First-principles data

formula & symmetry & case & theory & result \\
\hline
Ti7VS24 & Cm & - & r²SCAN+rVV10 & E_f -1.12 eV per atom \\
Al8Ge & I4/mmm & interstitial O & r²SCAN & relaxation volume of one O interstitial 10.4 Å^3; Δμ_tot of the cell upon incorporation of a single O atom 0.00 μB \\
Pt2CdSb & Fm-3m & - & r²SCAN+rVV10 & calculated density 14.41 g cm⁻³; signed distance to the hull of all other phases (positive above) 209 meV per atom; atomization energy per atom 4.26 eV per atom; total density of states (TDOS) at EF 0.25 per eV per atom \\
ordered MgTe₀.₂₅Se₀.₇₅ & R3̄m & (011̄8) facet & r²SCAN & surface energy γ 0.36 J/m2 \\